Calculated properties

AbA CaC AbA BcB stacking configuration of 4-layer WSe2, sites lettered from the bottom, anions in capitals
functional: DFT (LDA)
remark: not checked against measurements
spacing between the facing atomic planes of layers 1 and 2 (from the bottom): 3.082 Å
spacing between the facing atomic planes of layers 2 and 3 (from the bottom): 3.087 Å
spacing between the facing atomic planes of layers 3 and 4 (from the bottom): 3.080 Å

stack of α-In2Se3 (fourfold side up), α-In2Se3 (fourfold side down) and α-In2Se3 (fourfold side down) (bottom to top) in AcBbA CbBaC AbBcA stacking, sites lettered from the bottom, anions in capitals
functional: DFT (LDA)
remark: not checked against measurements; rough, as the gap is nearly or fully closed
spacing between the facing atomic planes of layers 1 and 2 (from the bottom): 2.810 Å
spacing between the facing atomic planes of layers 2 and 3 (from the bottom): 2.835 Å

a stack of MoS2, WS2 and MoS2 (bottom to top) in AbA CaC AbA stacking, sites lettered from the bottom, anions in capitals, strained to a common lattice
functional: rev-vdW-DF2
remark: not checked against measurements
spacing between the facing atomic planes of layers 1 and 2 (from the bottom): 3.034 Å
spacing between the facing atomic planes of layers 2 and 3 (from the bottom): 3.034 Å

3-layer stack of BN in Ab Ba Ab stacking, sites lettered from the bottom, anions in capitals
functional: DFT (LDA)
remark: not checked against measurements
spacing between the facing atomic planes of layers 1 and 2 (from the bottom): 3.247 Å
spacing between the facing atomic planes of layers 2 and 3 (from the bottom): 3.247 Å

3-layer stack of GaS in AbbA CaaC AbbA stacking, sites lettered from the bottom, anions in capitals
functional: rev-vdW-DF2
remark: not checked against measurements
spacing between the facing atomic planes of layers 1 and 2 (from the bottom): 3.130 Å
spacing between the facing atomic planes of layers 2 and 3 (from the bottom): 3.130 Å

stack of α-In2Se3-type Ga2Se3 (fourfold side up), α-In2Se3-type Ga2Se3 (fourfold side up) and α-In2Se3-type Ga2Se3 (fourfold side down) (bottom to top) in AcBbA BaCcB CaAbC stacking, sites lettered from the bottom, anions in capitals
functional: optB86b-vdW
remark: not checked against measurements; rough, as the gap is nearly or fully closed
spacing between the facing atomic planes of layers 1 and 2 (from the bottom): 3.210 Å
spacing between the facing atomic planes of layers 2 and 3 (from the bottom): 3.210 Å

a 5-layer stack of InSe in AbbA BccB AbbA BccB AbbA stacking, sites lettered from the bottom, anions in capitals
functional: rev-vdW-DF2
remark: not checked against measurements
spacing between the facing atomic planes of layers 1 and 2 (from the bottom): 3.011 Å
spacing between the facing atomic planes of layers 2 and 3 (from the bottom): 3.007 Å
spacing between the facing atomic planes of layers 3 and 4 (from the bottom): 3.007 Å
spacing between the facing atomic planes of layers 4 and 5 (from the bottom): 3.011 Å

a 6-layer stack of MoSe2 in AbA BcB CaC AbA BcB CaC stacking, sites lettered from the bottom, anions in capitals
functional: r²SCAN+rVV10
spacing between the facing atomic planes of layers 1 and 2 (from the bottom): 3.249 Å
spacing between the facing atomic planes of layers 2 and 3 (from the bottom): 3.240 Å
spacing between the facing atomic planes of layers 3 and 4 (from the bottom): 3.238 Å
spacing between the facing atomic planes of layers 4 and 5 (from the bottom): 3.239 Å
spacing between the facing atomic planes of layers 5 and 6 (from the bottom): 3.248 Å

5-layer stack of MoS2 in AbA BcB AbA BcB CaC stacking, sites lettered from the bottom, anions in capitals
functional: optB86b-vdW
remark: not checked against measurements
spacing between the facing atomic planes of layers 1 and 2 (from the bottom): 3.034 Å
spacing between the facing atomic planes of layers 2 and 3 (from the bottom): 3.034 Å
spacing between the facing atomic planes of layers 3 and 4 (from the bottom): 3.033 Å
spacing between the facing atomic planes of layers 4 and 5 (from the bottom): 3.034 Å

3L WS2 (AbA-BcB-CaC), sites lettered from the bottom, anions in capitals
functional: optB86b-vdW
remark: not checked against measurements
spacing between the facing atomic planes of layers 1 and 2 (from the bottom): 3.070 Å
spacing between the facing atomic planes of layers 2 and 3 (from the bottom): 3.070 Å

a stack of MoSe2, MoSe2 and WSe2 (bottom to top) in AbA CaC AcA stacking, sites lettered from the bottom, anions in capitals, strained to a common lattice
functional: rev-vdW-DF2
remark: not checked against measurements
spacing between the facing atomic planes of layers 1 and 2 (from the bottom): 3.155 Å
spacing between the facing atomic planes of layers 2 and 3 (from the bottom): 3.169 Å

3-layer stack of WSi2N4 in AbBcBbA BcCaCcB AbBcBbA stacking, sites lettered from the bottom, anions in capitals
functional: rev-vdW-DF2
remark: not checked against measurements
spacing between the facing atomic planes of layers 1 and 2 (from the bottom): 2.997 Å
spacing between the facing atomic planes of layers 2 and 3 (from the bottom): 2.997 Å

4-layer stack of H-MoTe2 in AbA CaC AbA BcB stacking, sites lettered from the bottom, anions in capitals
functional: optB86b-vdW
remark: not checked against measurements
spacing between the facing atomic planes of layers 1 and 2 (from the bottom): 3.450 Å
spacing between the facing atomic planes of layers 2 and 3 (from the bottom): 3.451 Å
spacing between the facing atomic planes of layers 3 and 4 (from the bottom): 3.447 Å

stack of α-In2Se3-type In2S3 (fourfold side up), α-In2Se3-type In2S3 (fourfold side up) and α-In2Se3-type In2S3 (fourfold side down) (bottom to top) in AcBbA BaCcB CaAbC stacking, sites lettered from the bottom, anions in capitals
functional: optB86b-vdW
remark: not checked against measurements; rough, as the gap is nearly or fully closed
spacing between the facing atomic planes of layers 1 and 2 (from the bottom): 2.975 Å
spacing between the facing atomic planes of layers 2 and 3 (from the bottom): 2.954 Å